First-principles data

compound, space group, method, remark, result
cubic TiS2, -, HSE06 + spin-orbit coupling, -, undoped carriers of each sign (300 K) 1.4e+17 per cm³
Bi2Ag4O5, Pnna, r2SCAN + spin-orbit coupling, -, undoped carriers of each sign (900 K) 4.2e+15 per cm³
Sr2ZnHfS5, Cmc21, r2SCAN + spin-orbit coupling, -, undoped carriers of each sign (600 K) 1.6e+14 per cm³
beta-LaS2, -, HSE06 + spin-orbit coupling, -, undoped carriers of each sign (600 K) 2.3e+14 per cm³
Y6Ge3S14, P3, HSE06 + spin-orbit coupling, -, undoped carriers of each sign (900 K) 2.7e+15 per cm³
Ba3Sn2, P43212, HSE06 + spin-orbit coupling, -, undoped carriers of each sign (300 K) 1.1e+14 per cm³
InTe, R3m, r2SCAN + spin-orbit coupling, "The undoped crystal's own electrons and holes change the coefficient by 10 μV/K or more up to 10¹⁸ per cm³ at 900 K, and the second set's often at heavier doping and lower temperature too. Those values hang on the gap, and on giving electrons and holes the same relaxation time. r2SCAN usually makes a gap too narrow. HSE06 gives these bands a gap of 0.90 eV", undoped carriers of each sign (300 K) 3.1e+13 per cm³
WAl2O6, P42/mnm, r2SCAN + spin-orbit coupling, -, undoped carriers of each sign (900 K) 6.2e+14 per cm³
Al3LuC3, P63/mmc, HSE06 + spin-orbit coupling, -, undoped carriers of each sign (300 K) 1.8e+13 per cm³
RuSbAs, Pmn21, HSE06 + spin-orbit coupling, -, undoped carriers of each sign (300 K) 1.7e+13 per cm³
InYBa2Se5, Cmc21, HSE06 + spin-orbit coupling, -, undoped carriers of each sign (900 K) 2.7e+14 per cm³
WSeS, P-3m1, HSE06 + spin-orbit coupling, -, undoped carriers of each sign (600 K) 2.4e+14 per cm³
C6H4Cu2N4S2, P21/c, HSE06 + spin-orbit coupling, -, undoped carriers of each sign (900 K) 1.9e+15 per cm³
Tl3SbS4, P-1, HSE06 + spin-orbit coupling, -, undoped carriers of each sign (900 K) 9.4e+14 per cm³
tetragonal BiOI, P4/nmm, HSE06 + spin-orbit coupling, -, undoped carriers of each sign (900 K) 1.7e+15 per cm³
ordered BaTe0.5Se0.5, Pmmn, HSE06 + spin-orbit coupling, -, undoped carriers of each sign (900 K) 1.2e+14 per cm³
monoclinic VAg3O4, -, HSE06 + spin-orbit coupling, -, undoped carriers of each sign (900 K) 9.7e+14 per cm³
ZnO, P3m1, r2SCAN + spin-orbit coupling, "The undoped crystal's own electrons and holes change the coefficient by 10 μV/K or more up to 10¹⁸ per cm³ at 900 K, and the second set's often at heavier doping and lower temperature too. Those values hang on the gap, and on giving electrons and holes the same relaxation time. r2SCAN usually makes a gap too narrow. HSE06 gives these bands a gap of 2.44 eV", undoped carriers of each sign (600 K) 7.3e+14 per cm³
InBiBa2Se5, Cmc21, r2SCAN + spin-orbit coupling, -, undoped carriers of each sign (600 K) 1.9e+14 per cm³
PtAgAsS2, Cmc21, HSE06 + spin-orbit coupling, -, undoped carriers of each sign (300 K) 2e+13 per cm³
In2Sr3P4, Pnnm, HSE06 + spin-orbit coupling, -, undoped carriers of each sign (600 K) 5.5e+13 per cm³
Ag3AsSe4, I-42m, HSE06 + spin-orbit coupling, -, undoped carriers of each sign (300 K) 8.1e+13 per cm³; undoped carriers of each sign (600 K) 6.9e+16 per cm³
Cu2Ba2O5, Pna21, r2SCAN + spin-orbit coupling, "The undoped crystal's own electrons and holes change the coefficient by 10 μV/K or more up to 10¹⁹ per cm³ at 900 K, and the second set's often at heavier doping and lower temperature too. Those values, of which some even have their sign reversed, hang on the gap, and on giving electrons and holes the same relaxation time. r2SCAN usually makes a gap too narrow; The holes are so heavy that they may hop rather than move in bands, which the calculation assumes", undoped carriers of each sign (600 K) 8.6e+15 per cm³
Cu2CdSnSe2S2, Fmm2, HSE06 + spin-orbit coupling, -, undoped carriers of each sign (600 K) 5.9e+15 per cm³; undoped carriers of each sign (900 K) 1.9e+17 per cm³
CuPS3, P42/mnm, r2SCAN + spin-orbit coupling, "The undoped crystal's own electrons and holes change the coefficient by 10 μV/K or more up to 10¹⁸ per cm³ at 900 K, and the second set's often at heavier doping and lower temperature too. Those values hang on the gap, and on giving electrons and holes the same relaxation time. r2SCAN usually makes a gap too narrow", undoped carriers of each sign (600 K) 9.4e+14 per cm³
BaSr2Te3, P-3m1, HSE06 + spin-orbit coupling, -, undoped carriers of each sign (900 K) 2e+14 per cm³
MnAgO4, P21/c, r2SCAN + spin-orbit coupling, "The undoped crystal's own electrons and holes change the coefficient by 10 μV/K or more up to 10¹⁸ per cm³ at 600 K and up to 10²⁰ at 900 K, and the second set's often at heavier doping and lower temperature too. Those values hang on the gap, and on giving electrons and holes the same relaxation time. r2SCAN usually makes a gap too narrow. HSE06 gives these bands a gap of 1.41 eV", undoped carriers of each sign (300 K) 1.8e+14 per cm³
vacancy-ordered double perovskite PtCs2I6, -, HSE06 + spin-orbit coupling, -, undoped carriers of each sign (600 K) 5.7e+15 per cm³
CuGaTe2, P3m1, HSE06 + spin-orbit coupling, -, undoped carriers of each sign (300 K) 2.2e+19 per cm³; undoped carriers of each sign (600 K) 4.7e+19 per cm³; undoped carriers of each sign (900 K) 8.6e+19 per cm³
ordered BaZr0.5Ti0.5S3, R-3m, HSE06 + spin-orbit coupling, -, undoped carriers of each sign (300 K) 3.1e+13 per cm³
BiAgBaSe3, P21/m, r2SCAN + spin-orbit coupling, "The undoped crystal's own electrons and holes change the coefficient by 10 μV/K or more up to 10¹⁸ per cm³ at 600 K and up to 10¹⁹ at 900 K, and the second set's often at heavier doping and lower temperature too. Those values, of which some even have their sign reversed, hang on the gap, and on giving electrons and holes the same relaxation time. r2SCAN usually makes a gap too narrow. HSE06 gives these bands a gap of 1.00 eV", undoped carriers of each sign (300 K) 1.9e+14 per cm³
MgBa2AsP, Cmc21, HSE06 + spin-orbit coupling, -, undoped carriers of each sign (600 K) 7.3e+13 per cm³